First-principles data

When a surface Ru atom (bonded to H and 9 Ru, and to C of the adsorbate; 1.2 Å below the adsorbate-free surface's top heavy atom) beside intact adsorbed CH2 on (0001) face of ruthenium with 25% of its hcp hollows filled by oxygen in a 2×2 superstructure (coverage 0.99 per nm²) is calculated with RPBE ΔSCF on r2SCAN+rVV10 geometries, the EB(Ru 3d5/2) (EF = 0, calibrated to one experimental line) is 279.73 eV and the EB(Ru 3d5/2) − EB(substrate Ru 3d5/2) is -0.27 eV.